{"formula": "wurtzite-type GaN with zinc substituted on 33.3% and tantalum on 16.7% of the cation sites", "case": "no applied stress, one SQS realization with cell contents Ga24Zn16Ta8N48", "xc": "r2SCAN meta-GGA", "remark": "the same calculation in r2SCAN+rVV10 missed its lab check", "in-plane optical dielectric constant (perpendicular to c)": 6.22, "optical dielectric constant along the c-axis": 6.55}
{"formula": "amorphous InGaZnO4 with an areal OH density of 6.9 groups/nm²", "case": "reaction O-GaMe2* + H2O → O-GaMe(OH)* + CH4 (co-reactant's ligand exchange; following O-H* + GaMe3 → O-GaMe2* + CH4; the grafted Ga is bonded to two O of the surface), 1.16 nm² surface cell", "xc": "transition-state theory on r2SCAN+rVV10", "remark": "this method missed its lab check on barriers; a lower path may exist; one patch of a glass that a learned potential made; other bonds change too; the barrier may be largely the molecule's release from another site", "log10 k (s⁻¹) for barrier crossing from the adsorbed state, 400 °C": 2.5}
{"formula": "electron-impact ion-pair formation from gas-phase MoF2(OH) yielding MoF2⁺ and OH⁻", "xc": "B2GP-PLYP-D3(BJ)//ωB97X-D3(BJ)", "remark": "not checked against measurements", "Eth (thermochemical, 0 K) [eV]": 11.47}
{"formula": "the reaction cyclo[C(C(C)(CH2))CH(O)CHC(C)CHCH]* + O* → cyclo[C(C(C)(CH2))CH(O)CC(C)CHCH]* + OH* on Ru(0001)", "xc": "rev-vdW-DF2", "length of the breaking C-H bond in the transition state [Å]": 2.01, "dTS(H-O), forming bond [Å]": 1.01, "abs(ν_imag) at the TS, rigid slab [cm^-1]": 236, "q_Bader(ads) at the TS [e]": -2.46, "ZPE difference between transition state and initial state [eV]": -0.11}
{"formula": "activated complex of the gas-phase reaction in which Si2H6 silylates CuI to yield Cu(SiH3) and SiH3I", "case": "S = 0 pathway", "xc": "ωB97X-D3(BJ)", "r_Si–I (forming bond) [Å]": 2.89, "MBO of the forming Si–I bond": 0.45}
{"formula": "a-Ta2O5 slab with 4.7 surface OH per nm²", "case": "bis(ethylcyclopentadienyl)ruthenium adsorbed on a full inhibitor layer of bis(dimethylamino)dimethylsilane (bound by SiMe2(NMe2)2 + H* → SiC4H12N* + C2H7N; 3.1 per nm²), 1.27 nm² supercell", "xc": "ωB97M-V//r2SCAN+rVV10", "remark": "not checked against measurements; one patch of a glass that a learned potential made; the slab has a lower form", "adsorption energy of the intact molecule, negative when bound [eV]": -0.74}
{"formula": "alpha-Al2O3", "sg": "R-3c", "case": "La on Al's site, charge +1, spin 1/2, about C1 symmetry, nucleus: O with 3 Al at 1.86 to 1.95 Å, 1 O at 2.08 Å and 1 La at 2.22 Å, 2.08 Å from the atom with the most spin", "xc": "HSE06 hybrid DFT", "smallest-magnitude principal value of the ¹⁷O hyperfine tensor [MHz]": -10.1, "¹⁷O HFC principal value Aii (second largest in magnitude) [MHz]": -10.7, "¹⁷O principal hyperfine coupling constant (largest in magnitude) [MHz]": -206, "core contribution to the ¹⁷O Fermi contact term [MHz]": 54.7}
{"formula": "monoclinic ZrO2", "sg": "P21/c", "case": "Ca on Zr's site next to interstitial H, charge -1, C1 symmetry, local vibrational mode: the 2nd highest of 2, a bend or wag of H across its bond to O", "xc": "HSE06 at r2SCAN's lattice", "vibrational frequency in the harmonic approximation [cm^-1]": 1196}
{"formula": "a-Al2O3/a-In3GaZn2O8 interface with a nearby oxygen vacancy", "case": "layer: amorphous Al2O3, distance from interface 2: 1.4 Å, bonded atoms: 3 Al", "xc": "HSE06 hybrid DFT", "remark": "one site in one model; shallow levels aren't counted; a nearby site is lower; a lower state of another sort isn't counted; includes a wider rearrangement of the stack; a lower structure may be missing", "most stable charge state over the full EF range of the a-In3GaZn2O8 bandgap [e]": 2}
{"formula": "substitutional Be on the In site in freestanding InSe monolayer", "xc": "HSE06 hybrid DFT", "highest thermodynamically stable charge state [e]": 1, "lowest stable charge state [e]": -1}
{"formula": "La on Hf's site in a stack of monoclinic HfO2(010) between TiN(001) electrodes with 3.7 more O per nm²", "case": "2.8 Å from the electrode's outer plane at interface 1, at a site bonded to 6 O, 9.4×10¹³ per cm²", "xc": "LAK", "remark": "one site in one model; not checked against measurements", "formation energy for an electron chemical potential equal to the electrode Fermi level, using double-hcp La and hcp Hf as elemental references [eV]": 0.48}
{"formula": "gas-phase reaction CoCp(CO) + C6H5OH → CoH(OC6H5)Cp(CO)", "case": "second reactant: a molecular model of a phenolic hydroxyl; surface modeled: an oxidised carbon mask, or a resist", "xc": "PBE0-D3(BJ)//ωB97X-D3(BJ)", "remark": "not checked against measurements", "Δ‡H at 298 K (singlet PES, referenced to separated reactants) [kJ/mol]": 95.5}
{"formula": "an NbOI2-type monolayer of NbOCl2", "case": "at +2% strain along the metal-oxygen chain axis with the other axis held, relaxed from a polar start", "xc": "DFT-LDA", "remark": "not checked against measurements", "2D stress along the metal-oxygen chain axis (positive if tensile) [N/m]": 2.26, "2D stress along the halogen-bridged axis (positive if tensile) [N/m]": 0.14}
{"formula": "Si0.5Ge0.5(100)-(2×1) with its dimer atoms each bearing one Cl", "case": "etch step Cl2(g) → Cl (held as an anion, near the surface but with no covalent bond to it) + Cl (on the site's own Si and its neighbour Ge), with the surface's Si-Ge (the named bond) parted (the first reaction of Cl2 near the Si-Ge dimer bond of (*Ge)(*GeCl)(*Si)SiCl), 1.22 nm² surface cell", "xc": "HSE06-D3(BJ)//r2SCAN+rVV10", "remark": "not checked against measurements; one random arrangement of the alloy", "adsorption energy of the reactant in the initial state, negative when bound [eV]": -0.21, "E(product) − E(separated reactants) [eV]": -0.05}
{"formula": "gaseous MoCl4⁻", "case": "anion of: molybdenum tetrachloride", "xc": "ωB97M-V//ωB97X-D3(BJ)", "ground-state spin multiplicity (2S + 1)": 4}
{"formula": "triclinic ordered Hf0.5Zr0.5O2", "sg": "No. 2", "case": "Ta_Hf, alloy with ordered site occupancies", "xc": "DD-RSH-CAM", "remark": "this method missed its lab check on levels", "ZPL energy for hole capture by the 0 charge state [eV]": 5.21, "relaxation energy for hole capture in charge state 0 [eV]": 0.94, "average phonon energy ⟨ħω⟩ for hole trapping at a defect of charge 0 [meV]": 82, "lower bound on the electron–phonon coupling strength (Huang–Rhys S) for hole capture at defect charge 0": 11.5, "crossing-point barrier for nonradiative multiphonon hole capture by the center in charge state 0 [eV]": 4.81, "peak photon energy emitted if hole capture by the 0 charge state is radiative [eV]": 4.26}
{"formula": "CH2CHC(C)O adsorbed on Mo(321)", "xc": "r2SCAN+rVV10//rev-vdW-DF2", "remark": "the same calculation in rev-vdW-DF2 missed its lab check", "E_f [CH4(g)/H2O(g)/H2(g) reference] [eV]": 2.52}
{"formula": "reaction Rh(C2H4)2(Cp)* → Rh(C2H4)2* + (Cp)* on Al/Rh-terminated RhAl(110)", "xc": "harmonic transition-state theory on RPBE//rev-vdW-DF2", "remark": "the saddle is mainly another motion than the bond's breaking", "base-10 logarithm of the per-site reverse rate constant in s⁻¹ at 300 °C and unit coverages": -7.0, "log10 of the reactive uptake coefficient per gas-surface collision at T = 300 °C": -19.5}
{"formula": "TaBr2 adsorbed on the N-terminated (10-11) surface of ε-TaN", "xc": "rev-vdW-DF2", "total net Bader charge summed over the adsorbate atoms [e]": 0.41, "Δφ on adsorption at 1.12 nm² per adsorbate [eV]": 0.48, "top harmonic vibrational frequency of the adsorbed species [cm^-1]": 244}
{"formula": "fcc Cu(111) / Mo-terminated A15 Mo3Si(001) junction", "case": "written bottom/top, 17:4 surface unit cells matched, mismatch strain up to 1.9%, each crystal twisted by 7° from the previous one (close-packed rows)", "xc": "r2SCAN + Landauer transport", "remark": "this method missed its lab check on sharp joins of pure metals; an idealized interface; a lower structure may exist", "Sharvin-corrected specific resistance [fΩ m²]": 1.91, "⟨R⟩ for electrons impinging from the bottom Cu lead [%]": 69.9, "mean electron reflection probability, upper Mo3Si side [%]": 58.0, "Landauer conductance divided by cross-sectional area [×10¹⁵ S/m²]": 0.3356}
{"formula": "cubic zirconium nitride (ZrN)", "sg": "No. 225", "case": "fluorine interstitial migration, P_HF = P_H2 = 1 bar, hypothetical dilute solution with compound formation suppressed", "xc": "PBEsol + harmonic transition-state theory on rescaled r2SCAN geometries and vibrations", "remark": "not checked against measurements", "common logarithm of the permeability coefficient in atoms per metre per second at 100 °C": -48.9, "common logarithm of the permeability coefficient in atoms per metre per second at 400 °C": -19.3, "common logarithm of the permeability coefficient in atoms per metre per second at 800 °C": -5.5}
{"formula": "In-for-W substitution in amorphous W2N", "case": "mean across local environments, one per site", "xc": "r2SCAN meta-GGA", "remark": "not checked against measurements; a learned potential made the glass; some hops differ from the host atom's; sites were chosen for an easy hop of the host's atom", "E_bind to an adjacent W vacancy (> 0 for attraction) [eV]": 0.46}
{"formula": "reaction 3 Ir(EtCp)(cod)(g) + 5 SiH2I2(g) → Ir3Si5(s) + 3 cyclo[C(CHCH3)CHCHCHCH](g) + 3 CHCCCH(g) + 6 C2H2(g) + 31/2 H2(g) + 10 I(g)", "case": "cod: 1,5-cyclooctadiene", "xc": "optB88-vdW//rev-vdW-DF2", "remark": "this method missed its lab check, putting depositions too far uphill", "reaction energy (electronic) [eV]": 43.68, "ΔrG at 200 °C, pi = 1 bar for every gas [eV]": 20.88, "ΔrG at 300 °C, pi = 1 bar for every gas [eV]": 16.82, "ΔrG at 400 °C, pi = 1 bar for every gas [eV]": 12.72}
{"formula": "monoclinic (P21/c) ZrO2 with Sn on 3.12% of the cation sites and uncompensated vacancies on 3.12% of the O sites", "case": "stress-free, one quasi-random Zr31SnO62 cell", "xc": "r2SCAN+rVV10", "Q_Bader(Sn), mean [e]": 0.45, "Q_Bader(Zr), mean [e]": 2.67, "Q_Bader(O), mean [e]": -1.34}